Simulation summary

r2SCAN meta-GGA run on tetragonal HfMnRh2 [P4/mmm, tetragonal] finished: color coordinate L* = 78, CIELAB a* = 1, CIELAB b* = 3, CIE 1976 a,b chroma = 3
r2SCAN meta-GGA run on orthorhombic NiPd3Y4 [Pmm2, orthorhombic] finished: color coordinate L* = 77, CIELAB a* = 0.00, CIELAB b* = 4, CIE 1976 a,b chroma = 4
r2SCAN meta-GGA run on ZrMnAl5 [P4/mmm] finished: color coordinate L* = 78, CIELAB a* = 3, CIELAB b* = 5, CIE 1976 a,b chroma = 5
r2SCAN meta-GGA run on tetragonal HfInSc6 [P4/mmm, tetragonal] finished: color coordinate L* = 77, CIELAB a* = 3, CIELAB b* = 5, CIE 1976 a,b chroma = 6
r2SCAN meta-GGA run on R-phase NiTi [P-3, trigonal] finished: color coordinate L* = 73, CIELAB a* = 3, CIELAB b* = -6, CIE 1976 a,b chroma = 7
r2SCAN meta-GGA run on hexagonal ordered Mg2PtIn0.5Ga0.5 [P-6m2, hexagonal] finished: color coordinate L* = 79, CIELAB a* = -6, CIELAB b* = 6, CIE 1976 a,b chroma = 8
r2SCAN meta-GGA run on tetragonal HfMoTa2 [P4/mmm, tetragonal] finished: color coordinate L* = 79, CIELAB a* = 1, CIELAB b* = 2, CIE 1976 a,b chroma = 2
r2SCAN meta-GGA run on tetragonal AgAu3Y2Zn4 [P-4m2, tetragonal] finished: color coordinate L* = 86, CIELAB a* = 0.00, CIELAB b* = 19, CIE 1976 a,b chroma = 19
r2SCAN meta-GGA run on tetragonal LaPdSc2 [P4/mmm, tetragonal] finished: color coordinate L* = 82, CIELAB a* = 0.00, CIELAB b* = -1, CIE 1976 a,b chroma = 1
r2SCAN meta-GGA run on tetragonal BIr2RuSc [P4/mmm, tetragonal] finished: color coordinate L* = 75, CIELAB a* = -2, CIELAB b* = -6, CIE 1976 a,b chroma = 6
r2SCAN+rVV10 run on La3ScSe4 [Cmmm] finished: color coordinate L* = 56, CIELAB a* = 13, CIELAB b* = 20, CIE 1976 a,b chroma = 23
r2SCAN+rVV10 run on orthorhombic RbSe3SnSr [Cmcm, orthorhombic] finished: color coordinate L* = 45, CIELAB a* = 1, CIELAB b* = -5, CIE 1976 a,b chroma = 5
r2SCAN meta-GGA run on monoclinic Cu2La8Ni [C2/m, monoclinic] finished: color coordinate L* = 85, CIELAB a* = -2, CIELAB b* = 4, CIE 1976 a,b chroma = 5
r2SCAN meta-GGA run on monoclinic Ca8MgPt2 [C2/m, monoclinic] finished: color coordinate L* = 85, CIELAB a* = -3, CIELAB b* = 11, CIE 1976 a,b chroma = 11
r2SCAN meta-GGA run on tetragonal InPd5Y2Zn2 [P4/mbm, tetragonal] finished: color coordinate L* = 82, CIELAB a* = -1, CIELAB b* = 11, CIE 1976 a,b chroma = 11
r2SCAN meta-GGA run on tetragonal P3SY4 [I4/mmm, tetragonal] finished: color coordinate L* = 61, CIELAB a* = -2, CIELAB b* = -3, CIE 1976 a,b chroma = 4
r2SCAN meta-GGA run on tetragonal Ag2CaY [P4/mmm, tetragonal] finished: color coordinate L* = 72, CIELAB a* = 2, CIELAB b* = 2, CIE 1976 a,b chroma = 3
r2SCAN+rVV10 run on hexagonal NbTe2 [P63/mmc, hexagonal] finished: color coordinate L* = 68, CIELAB a* = -1, CIELAB b* = 1, CIE 1976 a,b chroma = 2
r2SCAN meta-GGA run on tetragonal ordered ScIn0.75Al0.25 [P4/mmm, tetragonal] finished: color coordinate L* = 75, CIELAB a* = 0.00, CIELAB b* = -1, CIE 1976 a,b chroma = 1
r2SCAN meta-GGA run on orthorhombic PtRhZn6 [Fmmm, orthorhombic] finished: color coordinate L* = 84, CIELAB a* = 2, CIELAB b* = 6, CIE 1976 a,b chroma = 6
r2SCAN meta-GGA run on tetragonal Ba2GaPtRh [P4/nmm, tetragonal] finished: color coordinate L* = 69, CIELAB a* = -3, CIELAB b* = 0.00, CIE 1976 a,b chroma = 3
r2SCAN meta-GGA run on monoclinic Pd8Sb2Zn [C2/m, monoclinic] finished: color coordinate L* = 80, CIELAB a* = -1, CIELAB b* = 5, CIE 1976 a,b chroma = 5
r2SCAN meta-GGA run on tetragonal Cu2TaZn [P4/mmm, tetragonal] finished: color coordinate L* = 72, CIELAB a* = 12, CIELAB b* = 8, CIE 1976 a,b chroma = 15
r2SCAN meta-GGA run on orthorhombic Eu2N3Si [Cmce, orthorhombic] finished: color coordinate L* = 52, CIELAB a* = 4, CIELAB b* = 1, CIE 1976 a,b chroma = 4
r2SCAN meta-GGA run on Zr2Ir2Ga [Immm] finished: color coordinate L* = 71, CIELAB a* = 6, CIELAB b* = -2, CIE 1976 a,b chroma = 6
r2SCAN meta-GGA run on tetragonal In3Sn4 [I4/mmm, tetragonal] finished: color coordinate L* = 95, CIELAB a* = 0.00, CIELAB b* = -1, CIE 1976 a,b chroma = 1
r2SCAN meta-GGA run on tetragonal RuY5 [P4/mmm, tetragonal] finished: color coordinate L* = 76, CIELAB a* = 0.00, CIELAB b* = 2, CIE 1976 a,b chroma = 2
r2SCAN+rVV10 run on monoclinic BiLa4SnTe2 [P2/m, monoclinic] finished: color coordinate L* = 66, CIELAB a* = -2, CIELAB b* = 2, CIE 1976 a,b chroma = 3
r2SCAN meta-GGA run on Pt2Ge3 [R-3c] finished: color coordinate L* = 80, CIELAB a* = -3, CIELAB b* = 5, CIE 1976 a,b chroma = 6
r2SCAN meta-GGA run on orthorhombic BaLaPd10 [Pmmm, orthorhombic] finished: color coordinate L* = 80, CIELAB a* = 0.00, CIELAB b* = 2, CIE 1976 a,b chroma = 2
r2SCAN meta-GGA run on Sc2HfAs2 [P4/mbm] finished: color coordinate L* = 73, CIELAB a* = -2, CIELAB b* = 5, CIE 1976 a,b chroma = 6
r2SCAN meta-GGA run on YFe2P2 [I4/mmm] finished: color coordinate L* = 73, CIELAB a* = 2, CIELAB b* = 6, CIE 1976 a,b chroma = 7